Computed values

## cubic gallium arsenide, pair made of a B atom occupying a Ga lattice site and a Ga vacancy defect, charge 0, spin 3/2, about Cs symmetry, nucleus: As with 3 Ga at 2.45 to 2.46 Å, 4.33 Å from the atom with the most spin
DD-PBE0 on HSE06 geometries results
remark: the ground state is unsure; the isotropic part lacks core polarization
⁷⁵As isotropic hyperfine coupling constant a$_{iso}$: 93.6 MHz
⁷⁵As anisotropic hyperfine constant b (A∥ = a + 2b): 53.7 MHz